Hf on Si's site near the interface of orthorhombic Hf0.5Zr0.5O2(100) on amorphous SiO2, 1.2 Å into the amorphous SiO2 from interface 2, at a site bonded to 4 O; r²SCAN (remark: one site in one model; shallow levels aren't counted; its rebonding leaves an atom further out short of a bond); stable charge with the Fermi level at the VBM of orthorhombic Hf0.5Zr0.5O2 2 e; stable charge with the Fermi level at the CBM of orthorhombic Hf0.5Zr0.5O2 0.00 e